## Hf3ZrSe8 (R-3m, No. 166)
rev-vdW-DF2 results
bulk modulus: 33 GPa

## Rb2OsO4 (I-42m, No. 121)
DFT-PBEsol results
bulk modulus: 16 GPa

## Zn3Si2GeP6 (C2, No. 5)
MACE-MPA-0 (machine-learned potential) results
bulk modulus: 82 GPa

## BaSr2Pd (Cmcm, No. 63)
DFT-PBEsol results
bulk modulus: 18 GPa

## Au2Ag7 (P-31m, No. 162)
DFT-HSE06 results
bulk modulus: 100 GPa

## Rh6CoPt2 (C2/m, No. 12)
DFT-PBEsol results
bulk modulus: 281 GPa

## Zn5S2Te3 (I-4m2, No. 119)
DFT-PBEsol results
bulk modulus: 59 GPa

## Mn5Si (P4/mmm, No. 123)
MACE-MPA-0 (machine-learned potential) results
bulk modulus: 169 GPa

## CuAg5Sn2Sb2 (Pm, No. 6)
DFT-r2SCAN results
bulk modulus: 72 GPa

## CdPbAsSb (Cm, No. 8)
DFT-PBEsol results
bulk modulus: 42 GPa

## La4AgZn2Al (R-3m, No. 166)
DFT-PBEsol results
bulk modulus: 54 GPa

## Ag7In3 (C2/m, No. 12)
DFT-r2SCAN results
bulk modulus: 87 GPa